Calculated properties

1. SiF2(a) → SiF(a) + F(a) on the Mo(111) facet: RPBE//rev-vdW-DF2 (remark: not checked against measurements) reaction energy for separately adsorbed reactants and products -0.53 eV
2. reaction Pt(MeCp)* → Pt* + (MeCp)* on Pt(111): r²SCAN+rVV10//rev-vdW-DF2 (remark: this method puts whole depositions too far uphill) reaction energy for separately adsorbed reactants and products -0.06 eV
3. β-Si3N4(0001) with 6.0 OH and 6.0 NH per nm², reaction Ru(tmm)(CO)3 → Ru(tmm)(CO)2* + CO (Ru(tmm)(CO)3 = tricarbonyl(trimethylenemethane)ruthenium) at a full inhibitor layer of (dimethylamino)trimethylsilane (bound by SiMe3(NMe2) + H* → SiC3H9* + C2H7N; 2.0 per nm²), 1.50 nm² cell: r²SCAN+rVV10 (remark: not checked against measurements; the slab has a lower form) ΔE, separated reactants → adsorbed products 2.08 eV, reaction energy from the separated reactants to the separated products 2.08 eV
4. dissociation step *CH2C → *CH2 + *C on the Si-terminated (10-12) facet of NbSi2: RPBE//rev-vdW-DF2 (remark: not checked against measurements) reaction energy for separately adsorbed reactants and products 0.47 eV
5. decomposition of chemisorbed or physisorbed SiH3F to surface-bound SiH2F and H on Ni/Si-terminated NiSi(111): rev-vdW-DF2 (remark: not checked against measurements) reaction energy for separately adsorbed reactants and products -1.16 eV
6. a-SiCN:H with 39 at.% H (modeled as Si36N22C28H54), reaction Si-N + NH3 → Si-NH2 + H-N of one molecule with one Si-N bond, minimum from a search over such bonds: r²SCAN+rVV10 (remark: this method missed its lab check on reaction energies; the glass is a bond-switching model) energy of reaction from the separated gas molecule and glass, negative when energetically favored -1.19 eV
7. CH2NH2(a) → CH2NH(a) + H(a) on the W(110) facet: optB88-vdW//rev-vdW-DF2 (remark: not checked against measurements) reaction energy for separately adsorbed reactants and products -0.85 eV
8. reaction CH3C(C)CHC(CH3)CH2O* + O* → CH3C(C)CHC(CH3)CHO* + OH* on the Ru(10-11) surface: r²SCAN+rVV10//rev-vdW-DF2 (remark: not checked against measurements) reaction energy for separately adsorbed reactants and products -0.28 eV